{"formula": "amorphous phase of As2Se3", "case": "reaction As-Se + H2 → As-H + H-Se of one molecule with one As-Se bond, in the reactant complex for cleavage of one typical As–Se bond (length 2.42 Å, As–Se–As angle 91°, As center bound to 3 Se, departing Se to 2 As)", "xc": "r²SCAN+rVV10", "remark": "a learned potential made the glass", "Bader charge of the attacked As [e]": 0.52, "Bader charge of the leaving Se [e]": -0.34, "Bader charge of the molecule's attacking H [e]": -0.02, "Bader charge of the transferred H [e]": -0.01}